compound	symmetry	case	functional	defect formation energy [eV]
SnSi5C6	No. 157	neutral C antisite on the Si site (CSi) (site 2 of 2), 36-atom cell, from the pure elements	r2SCAN meta-GGA	3.58